Task: estimate the rigid-ion Morse (force field) result for Ca2ZrTiO6 (P4/mmm, #123) (remark: without LO-TO splitting).
Answer: maximum zone-center phonon frequency (no LO-TO splitting) 1025 1/cm

Task: estimate the SevenNet-l3i5 (machine-learned potential) result for HfZrWNb2N5 (Imm2, #44) (remark: without LO-TO splitting).
Answer: maximum zone-center phonon frequency (no LO-TO splitting) 531 1/cm

Q: What does DFT-PBEsol give for GeSi2N4 (R3m, #160) (remark: without LO-TO splitting)?
A: The maximum zone-center phonon frequency (no LO-TO splitting) is 931 1/cm.

Q: What does DFT-PBEsol give for CsCl-type ZrZn (remark: without LO-TO splitting)?
A: The maximum zone-center phonon frequency (no LO-TO splitting) is 180 1/cm.

Task: estimate the MACE-MPA-0 (machine-learned potential) result for Pd2Ni2SiGe3 (Pm) (remark: without LO-TO splitting).
Answer: maximum zone-center phonon frequency (no LO-TO splitting) 302 1/cm

Q: What does MACE-MPA-0 (machine-learned potential) give for rock-salt HfN (Fm-3m) (+2.25% biaxial strain in the (001) plane) (remark: without LO-TO splitting)?
A: The maximum zone-center phonon frequency (no LO-TO splitting) is 404 1/cm.

Task: estimate the MACE-MPA-0 (machine-learned potential) result for Zn4SnSe5 (R-3m, #166) (remark: without LO-TO splitting).
Answer: maximum zone-center phonon frequency (no LO-TO splitting) 172 1/cm

Task: estimate the rigid-ion Morse (force field) result for Ca3ZnO4 (Pm-3m) (remark: without LO-TO splitting).
Answer: maximum zone-center phonon frequency (no LO-TO splitting) 576 1/cm